r2SCAN meta-GGA gives the Σ77 (8-23)[11-2] symmetric tilt grain boundary in diamond-cubic Si a largest interstitial void radius, measured to the nearest nucleus of 2.77 Å.
r2SCAN meta-GGA predicts that the (312) twin boundary in rutile SnO2 (remark: a lower structure may exist; may depend on the cell's size) has a largest interstitial void radius, measured to the nearest nucleus of 2.11 Å.
r2SCAN meta-GGA gives the Σ51 (117)[1-10] symmetric tilt grain boundary in bcc W a largest interstitial void radius, measured to the nearest nucleus of 2.27 Å.
r2SCAN meta-GGA predicts that the 105-degree asymmetric grain boundary joining (3 -1 -4) and (-1 -5 4) planes in TiSi2 with the C54 structure (a < b < c setting) has a largest interstitial void radius (void center to nearest nucleus) of 2.27 Å.
r2SCAN meta-GGA predicts that the asymmetric 50.1° grain boundary (2 -3 0)/(-2 8 -7) (Σ39) in fcc Al (remark: a lower structure may exist) has a largest interstitial void radius (void center to nearest nucleus) of 2.24 Å.
r2SCAN meta-GGA predicts that the (-102) twin grain boundary in monoclinic ZrO2 has a largest interstitial void radius, measured to the nearest nucleus of 2.13 Å.
r2SCAN meta-GGA gives the (11-28) TB in WC-type TaN a largest interstitial void radius, measured to the nearest nucleus of 2.03 Å.
r2SCAN meta-GGA gives [1-210](20-23) STGB of hcp Hf a largest interstitial void radius, measured to the nearest nucleus of 2.26 Å.
r2SCAN meta-GGA gives the Σ31 (7-32)[11-2] symmetric tilt grain boundary in CsCl-type RhAl a largest interstitial void radius, measured to the nearest nucleus of 2.17 Å.
r2SCAN meta-GGA gives the Σ49 (853)[-111] symmetric tilt grain boundary in bcc Ta a largest interstitial void radius, measured to the nearest nucleus of 2.03 Å.
r2SCAN meta-GGA predicts that the Al-rich antiphase boundary on (1 1 1) with displacement vector 1/2[1 0 0] in fluorite PtAl2 has a largest interstitial void radius (void center to nearest nucleus) of 2.56 Å.
r2SCAN meta-GGA gives the Σ57 (445)[1-10] symmetric tilt grain boundary in fcc Cu (remark: a lower structure may exist; may depend on the cell's size) a largest interstitial void radius, measured to the nearest nucleus of 1.92 Å.
r2SCAN meta-GGA gives [1-100](11-24) STGB of hcp Zr (remark: r2SCAN puts another bulk phase lower; a lower structure may exist; may depend on the cell's size; the boundary is a wide layer) a largest interstitial void radius, measured to the nearest nucleus of 2.27 Å.
r2SCAN meta-GGA gives the 33° asymmetrical (-7 7 -2)//(-5 5 -6) grain boundary of CuAl2 (θ phase) (remark: may depend on the cell's size) a largest interstitial void radius (void center to nearest nucleus) of 2.22 Å.
r2SCAN meta-GGA predicts that the Σ19 (532)[-111] symmetric tilt grain boundary in L12 Al3Sc has a largest interstitial void radius, measured to the nearest nucleus of 2.40 Å.
r2SCAN meta-GGA predicts that the asymmetric 48.2° grain boundary (5 -7 1)/(-1 -1 1) (Σ15) in CsCl-type IrAl has a largest interstitial void radius (void center to nearest nucleus) of 2.20 Å.
r2SCAN meta-GGA predicts that the antiphase boundary on (0 0 1) with displacement vector 1/2[1 0 0] in fluorite CoSi2 has a largest interstitial void radius (void center to nearest nucleus) of 2.31 Å.
r2SCAN meta-GGA gives the asymmetric 70° grain boundary (1 -1 0)/(5 -1 -12) in C11b WSi2 a largest interstitial void radius (void center to nearest nucleus) of 2.05 Å.
r2SCAN meta-GGA predicts that the (31-43) twin boundary in hcp Ti (remark: r2SCAN puts another bulk phase lower; may depend on the cell's size; the boundary is a wide layer) has a largest interstitial void radius, measured to the nearest nucleus of 2.04 Å.
r2SCAN meta-GGA predicts that the Σ5 (201) twin boundary in B20 CoSi (remark: r2SCAN probably overstates its magnetism) has a largest interstitial void radius, measured to the nearest nucleus of 1.96 Å.
r2SCAN meta-GGA predicts that the asymmetric 33.6° grain boundary (-2 -13 5)/(-3 -3 2) (Σ33) in bcc Nb has a largest interstitial void radius (void center to nearest nucleus) of 2.21 Å.
r2SCAN meta-GGA gives the TiN (B1) Σ17[1-10](223) STGB a largest interstitial void radius, measured to the nearest nucleus of 1.96 Å.
r2SCAN meta-GGA gives the Σ75 (7-51)[11-2] symmetric tilt grain boundary in fcc Ir a largest interstitial void radius, measured to the nearest nucleus of 2.11 Å.
r2SCAN meta-GGA predicts that the (10-13)[1-210] symmetric tilt grain boundary in AlB2-type TiB2 has a largest interstitial void radius, measured to the nearest nucleus of 1.94 Å.